Computed values

Compound	Symmetry	Functional	Result	measured
Be3ReO2(OH)N2	Pm	r²SCAN+rVV10	volume 7.7 Å³ per atom	-
arsenic telluride	P2_1/c	r²SCAN+D4	formation energy 0.02 eV per atom	As2Te3 (monoclinic, C2/m): formation enthalpy = -37.7 kJ/mol, or -0.0781 eV/atom (298.15 K)
cubic spinel Zn2GeO4	Fd-3m	r²SCAN	magnetic moment 0.00 μB per atom	-
CaNi4Y	F-43m	r²SCAN	magnetic moment 0.05 μB per atom	-
KZr2O2N	P63mc	r²SCAN	theoretical band gap 0.16 eV	-
InLi2Mg12S16Sc	P4/mmm	r²SCAN	density 2.86 g/cm³; cohesive energy 4.06 eV/atom	-
AlLa2LuO10Si2	P-1	r²SCAN	formation energy -3.47 eV per atom	-
Cl12H12N3RbSn4	P1	HSE06	theoretical band gap 4.27 eV	-